{"compound": "α-cristobalite SiO2(101) with 4.9 single silanols per nm²", "system": "band of the skeletal bend at CH bonded to two C and Ru (2 modes per cell) at the reacting site before the step O-Ru(C5H5)(CO)2* + H2O → O-Ru(OH)(CO)2* + CpH (earlier: RuCpEt(CO)2 binds at O-H and loses Et as C2H6), 1.6 nm² cell", "method": "r²SCAN+rVV10", "remark": "not checked against measurements", "infrared intensity (per cell, field normal to the surface) [km/mol]": 8.4}